Calculated properties

Compound & Case & Theory & Remark & Result \\
\hline
OH-covered SiO$_2$ (101) surface (α-cristobalite model) with 4.9 (Si-O)3Si-OH groups per nm² & etch step (*CH2)2(*O)SiF + H(g) → (*CH2)(*O)SiHF + *CH2• (H• breaking the Si-C back bond, from the Si side; CH2 in place of two of the site's O neighbours), surface unit cell of 1.63 nm² & r2SCAN+rVV10 & - & Bader charge of the reacting Si atom at the transition state 3.08 e; Bader charge of the reacting C atom at the transition state -1.14 e; Bader charge of the reacting H atom at the transition state -0.36 e \\
a-InGaZnO$_4$ (cooling rate 3 K/ps) & O atom (bonded to 2 In and 2 Zn at 2.00 to 2.21 Å), quenched, defect-free, sample ID 3 & HSE06 on r2SCAN geometries & such values missed their lab check; a learned potential made the glass & quadrupole coupling C_Q of ¹⁷O 3.18 MHz \\
clean Ru(0001) & reaction [C5H14NSi]* + Hf(NEtMe)4 → NEtMe* + [C5H14NSi]Hf(NEtMe)3* (Hf(NEtMe)4 = tetrakis(ethylmethylamido)hafnium) at a full inhibitor layer of (dimethylamino)trimethylsilane (bound by SiMe3(NMe2) → SiC5H14N* + ½ H2; 1.9 per nm²), 1.57 nm² surface unit cell & rev-vdW-DF2//r2SCAN+rVV10 & not checked against measurements; from a constrained structure, not a true saddle & transition-state energy (relative to the separated reactants) 2.40 eV; activation barrier (from the adsorbed state) 3.01 eV \\
BF$_3$ adsorbate on Si(111) with a complete Si–H termination layer & intact molecule, surface coverage 0.87 nm^-2 & r2SCAN+rVV10 & - & shortest nonbonded distance from adsorbate B to surface H 2.36 Å; largest change in B-F bond length on adsorption 0.003 Å \\
amorphous HfO$_2$ surface at a coverage of 6.7 OH per nm² & surface O atom (bonded to 3 Hf; 3.9 Å below the adsorbate-free surface's top heavy atom) beside reacted Si(nPr)Cl3 (split into C3H7Cl2Si (on O) and Cl (on Hf)), surface coverage 0.84 nm⁻² & r2SCAN on r2SCAN+rVV10 geometries & one small patch, and a learned potential made the glass; other products may be lower & Bader charge of O (ground state) -1.27 e; Bader charge of O (with the core hole, counting its charge) -0.78 e \\
4H-CSi & Cr replacing Si (CrSi), 4H polytype, charge 0, spin 1, on the quasi-cubic site of Si, about C3v symmetry, nucleus: Cr with 4 C at 1.94 to 1.97 Å, part of the defect and with the most spin & HSE06 & transition-metal guests' couplings missed their lab check; the orbital term is left out, and may be large & isotropic ⁵³Cr hyperfine coupling a 16.4 MHz; axial ⁵³Cr hyperfine coupling b (A∥ = a + 2b) -1.25 MHz \\
interstitial C at the asymmetric 52.2° grain boundary (3 -4 0)/(2 -11 10) (Σ75) in bcc Mo & site ranked 1 of 140 from the most stable by a learned potential, 0.67 solute atoms per nm² & RPBE & not checked against measurements & segregation energy from its most stable site in bulk Mo (negative if bound) -2.14 eV \\
gas-phase dissociative electron attachment e⁻ + 4-NCC6H4NH2 → C7H5N2⁻ (SMILES N#Cc1ccc([NH])cc1) + H & parent molecule: 4-aminobenzonitrile & PBE0-D3(BJ)//ωB97X-D3(BJ) & not checked against measurements & thermochemical threshold energy at 0 K 1.46 eV \\
Sr-substituted rutile TiO$_2$ (8-f.u. supercell, 2 Sr_Ti, 2 oxygen vacancies) & stress-free P1 cell, most stable atomic arrangement found, axes from the ideal rutile unit cell (a ≤ b) & LDA & the same calculation in r2SCAN+rVV10 missed its lab check; the rutile cell is probably only metastable; the rutile cell is partly reconstructed; functionals give different forms of the rutile cell; undoped rutile TiO2 comes out much too soft & soft-mode frequency along a 136 cm-1; soft-mode frequency along b 282 cm-1; soft-mode frequency along c 367 cm-1; soft-mode share of the ionic permittivity along a 0.10; soft-mode share of the ionic permittivity along b 0.07; soft-mode share of the ionic permittivity along c 0.10 \\